First-principles data

HSE06+BSE run on CsBaCl3 (space group P4/mbm), lattice parameters set to CsSrCl3 values finished: BSE refractive index at 589 nm = 1.816
HSE06+BSE run on LuTaO4 (lutetium tantalate) (space group Cmcm), lattice parameters set to LuVO4 values finished: BSE refractive index at 589 nm = 2.013
HSE06+BSE run on Sr2SnO4 (space group Cmce) finished: BSE refractive index at 589 nm = 2.019
HSE06+BSE run on LaBiAl2O6 (space group Imm2), +1.5% [100] uniaxial strain finished: BSE refractive index at 589 nm = 2.337
HSE06+BSE run on CsK2Cl3 (space group P-3m1) finished: BSE refractive index at 589 nm = 1.721
HSE06+BSE run on Al2SnO5 (space group Cmcm) finished: BSE refractive index at 589 nm = 1.895
G0W0+BSE run on MgB2GeN4 (space group I-42m), -1.2% uniaxial strain along [100] finished: BSE refractive index at 589 nm = 2.288
HSE06+BSE run on Ba2ZrGeO6 (space group Fm-3m), lattice parameters set to Ba2ZrSnO6 values finished: BSE refractive index at 589 nm = 2.258